Simulation summary

ZrPdCu [I4mm] / r2SCAN / elastic constant (C11) 186 GPa / elastic constant (C12) 143 GPa / elastic constant (C13) 111 GPa / elastic constant (C33) 281 GPa / elastic constant (C44) 55.0 GPa / elastic constant (C66) 98.4 GPa
InNi$_{9}$Ti$_{2}$ [#123] / r2SCAN / colour CIELAB (L*) 84 / colour CIELAB (a*) 3 / colour CIELAB (b*) 1 / colour CIELAB (C*) 3
ZnY$_{4}$N$_{3}$ [#194] / r2SCAN / interband ε2 (0.5 eV) 26 / interband ε2 (0.75 eV) 15 / interband ε2 (1 eV) 24 / interband ε2 (1.25 eV) 21 / interband ε2 (1.5 eV) 7.3 / interband ε2 (2 eV) 3.9
C$_{10}$S$_{2}$Cl$_{6}$ [#7] / r2SCAN+rVV10 / mean Bader basin volume (C) 8.8 Å³ / mean Bader basin volume (S) 24.4 Å³ / mean Bader basin volume (Cl) 27.6 Å³
CuHoCaS$_{3}$ [#63] / r2SCAN / electron mass (along a) 0.38 m_e / electron mass (along c) 1.1 m_e / electron mass (along b) 1.3 m_e
Al$_{4}$Fe$_{2}$Zn$_{3}$O$_{12}$ [#12] / r2SCAN+U / hole mass (along b) 5.0 m_e / hole mass (at 11° from [10−1]) 10 m_e
C14H18Cl2N2 [C2] / r2SCAN + SOC / valence spin splitting 2 meV / conduction spin splitting 0.00 meV
cubic TiSrO$_{3}$ / r2SCAN / shear modulus 122 GPa / Young's modulus 302 GPa / Poisson ratio 0.23 / density 5.11 g/cm³ / hydrostatic bulk modulus 190 GPa / universal anisotropy index 0.00 [experiment: shear modulus 117 GPa (cubic perovskite), Young's modulus 267 GPa, Poisson's ratio 0.226 (perovskite, 298 K, Hill average of single-crystal elastic constants, ultrasonic pulse), density 5.12 g/cm³ (tausonite, cubic perovskite), bulk modulus 173.3 GPa (cubic perovskite)]
FeAsS [P21/c], 57Fe Mössbauer spectrum / r2SCAN / isomer shift against α-iron (Fe) 0.20 mm/s / quadrupole splitting (Fe) -0.98 mm/s / field gradient Vzz (Fe) -5.84 ×10²¹ V/m² / field gradient's asymmetry (Fe) 0.26
Pu$_{2}$NiRbS$_{4}$ [#63] / r2SCAN / states at the Fermi level per eV per atom of its element (Ni 3d) 1.15 / states at the Fermi level per eV per atom of its element (Pu 6d) 0.094 / states at the Fermi level per eV per atom of its element (Pu 5f) 0.50 / states at the Fermi level per eV per atom of its element (S 3p) 0.066
PbRaBr$_{4}$ [#123] / r2SCAN+rVV10 / electron density of states mass 0.45 m_e / effective density of conduction states at 300 K 7.6e+18 per cm³ / distance to the next conduction band 1.55 eV / hole mass 1.3 m_e / hole density of states mass 3.6 m_e / effective density of valence states at 300 K 1.7e+20 per cm³
C$_{26}$H$_{24}$N$_{2}$O$_{4}$ [#2] / r2SCAN+rVV10 / shear modulus 6.7 GPa / Young's modulus 17.3 GPa / Poisson ratio 0.28 / density 1.42 g/cm³ / hydrostatic bulk modulus 11.7 GPa / universal anisotropy index 7.1
Bi$_{2}$RuZr$_{3}$Sc$_{3}$ [#189] / r2SCAN / states at Fermi level with spin-orbit coupling 1.17 per eV per atom
PtLiCl$_{4}$ [#15] / r2SCAN+rVV10 / cohesive energy with spin-orbit coupling 3.17 eV/atom
BaCaBe$_{2}$B$_{2}$O$_{6}$F$_{2}$ [#165] / r2SCAN / r2SCAN gap without the coupling 6.71 eV
Sr2Sn2Bi [P4/mbm] / r2SCAN+rVV10 / volume 33 Å³ per atom
Al$_{2}$Au$_{2}$Ni$_{3}$ [#166] / r2SCAN / volume 14 Å³ per atom
ordered Hf$_{0.2}$Zr$_{0.8}$Ru [#123] / r2SCAN / plasma frequency 4.42 eV / rms Fermi velocity 7.59 ×10⁵ m/s / resistivity times mean free path 19.9 ×10⁻¹⁶ Ω m² / lowest plasma frequency 4.23 eV / highest plasma frequency 4.51 eV / resistivity times mean free path along best axis 19.3 ×10⁻¹⁶ Ω m²
YCoAl4 [Pmma] / r2SCAN / states at the Fermi level 0.29 per eV per atom
PdPoBr$_{2}$ [#11] / r2SCAN+rVV10 / electron mass (at 16° from [10−1]) 0.42 m_e / electron mass (along b) 0.58 m_e / electron mass (at 3° from [101]) 0.69 m_e
ZnY$_{3}$N [#221] / r2SCAN / field gradient Vzz (Y) -15.1 ×10²¹ V/m² / field gradient's asymmetry (Y) 0.00 / field gradient Vzz (Zn) 0.00 ×10²¹ V/m² / field gradient Vzz (N) 0.00 ×10²¹ V/m²
AgCu$_{7}$ [#123] / r2SCAN / field gradient Vzz (Ag) 1.54 ×10²¹ V/m² / field gradient's asymmetry (Ag) 0.00
CrKCs$_{2}$Cl$_{6}$ [#225] / r2SCAN+U+rVV10 / energy of formation -2.0 eV per atom
Mn$_{3}$NiNa$_{3}$S$_{8}$ [#166] / r2SCAN / electrons per atom (filled shells, Ni 3d) 8.5 / band centre from the Fermi level (filled shells, Ni 3d) -2.75 eV / electrons per atom (filled shells, Mn 3d) 5.2 / band centre from the Fermi level (filled shells, Mn 3d) -3.60 eV / electrons per atom (filled shells, S 3p) 4.8 / band centre from the Fermi level (filled shells, S 3p) -3.36 eV
CoNi$_{2}$Na$_{2}$O$_{6}$ [#12] / r2SCAN+U / electron density of states mass 7.9 m_e / effective density of conduction states at 300 K 5.6e+20 per cm³ / distance to the next conduction band of its spin 0.22 eV / hole mass 2.6 m_e / hole density of states mass 5.9 m_e / effective density of valence states at 300 K 3.6e+20 per cm³
ordered TiGe$_{1.5}$Si$_{0.5}$ [#20] / r2SCAN / nearest neighbours (Ge–Si) 2.56 Å / nearest neighbours (Ti–Ge) 2.60 Å / nearest neighbours (Ti–Si) 2.60 Å
IrPdAcO$_{6}$ [#163] / r2SCAN shifted to the HSE06 gap / calculated onset above band gap 0.10 eV / onset of direct absorption at 10 per μm 1.72 eV / direct absorption at 589 nm 3.1 per μm / efficiency of an ideal solar cell 0.5 μm thick by direct absorption 19.7 %
CaNi2O4 [Pnma] / HSE06 / sizes of the largest moments within atomic spheres (Ni) 1.12 μB / sizes of the largest moments within atomic spheres (O) 0.11 μB
Ga$_{2}$PtRhLa [#129] / r2SCAN / field gradient Vzz (La) 1.91 ×10²¹ V/m² / field gradient's asymmetry (La) 0.00 / quadrupole coupling size (La) 9.50 MHz / highest NQR line (La) 2.04 MHz / field gradient Vzz (Rh) -5.16 ×10²¹ V/m² / field gradient's asymmetry (Rh) 0.00
orthorhombic ordered TiI0.5Cl2.5 [Amm2] / r2SCAN+U+rVV10 / sizes of spin moments (with spin-orbit coupling, Ti) 0.75 μB
Ba2Sr3InAl5 [P-6m2] / r2SCAN / interband ε2 (0.5 eV) 52 / interband ε2 (0.75 eV) 43 / interband ε2 (1 eV) 36 / interband ε2 (1.25 eV) 23 / interband ε2 (1.5 eV) 15 / interband ε2 (2 eV) 18
Hg$_{2}$Na$_{3}$ [#136] / r2SCAN / resistivity times mean free path along worst axis 35.2 ×10⁻¹⁶ Ω m²